Pt4GaSn [P4/mmm, no. 123] / DFT (r2SCAN) / L* (CIELAB colour): 80 / a* value: -1 / CIELAB b*: 2 / C* (CIELAB color): 3